1. C15 HfZn2: DFT (r2SCAN) compression modulus 122 GPa
2. NbO4Ta (011) surface (P2_1): DFT (r2SCAN) (remark: may be polar) E_surf 1.26 J/m²
3. C4N4Te (P212121), (102) surface: r2SCAN+rVV10 E_surf 0.21 J/m²
4. AlGeV6 (Pm-3): DFT (r2SCAN) V/N 13.5 Å³/atom
5. CuO6V2 (P-1): HSEsol computed direct band gap 3.76 eV, ρ 3.86 g/cm³, energy above the convex hull of competing phases -8 meV per atom
6. Sc2ZrN3 (P-3m1): DFT (r2SCAN) ρ 5.33 g/cm³, energy above the convex hull of competing phases 11 meV per atom, cohesion energy 6.82 eV/atom, DOS(E_F) 0.16 per eV per atom
7. ZnCr2F12 (P-1): hybrid DFT (HSE06) computed band gap E_g 2.75 eV
8. CNi2Ti4 (Fd-3m): DFT (r2SCAN) magnetization M 0.00 Bohr magnetons per atom
9. AlPSeZn (11-20) surface (R3m): DFT (r2SCAN) ionization potential 5.98 eV
10. Mn6RhPt (P4/mmm): DFT (r2SCAN) ρ 9.18 g/cm³, energy above the convex hull of competing phases 14 meV per atom, cohesion energy 4.20 eV/atom, DOS(E_F) 0.38 per eV per atom
11. CaV4O9 (P4/n): r2SCAN+U (remark: the magnetic order is undecided) magnetization M 0.00 Bohr magnetons per atom
12. VTcGa (P4/mmm): DFT (r2SCAN) magnetization M 0.00 Bohr magnetons per atom
13. Ca2CrNbO6 (P2_1/c): DFT (r2SCAN) V/N 11.4 Å³/atom
14. Ho2Th (Immm): DFT (r2SCAN) (remark: 4f moments left out) magnetization M 0.00 Bohr magnetons per atom
15. Ca2P2Se6 (P2_1/c): DFT (r2SCAN) compression modulus 34 GPa
16. CaFe2NaO12Si4 (P1): r2SCAN+U ρ 3.61 g/cm³, energy above the convex hull of competing phases 1 meV per atom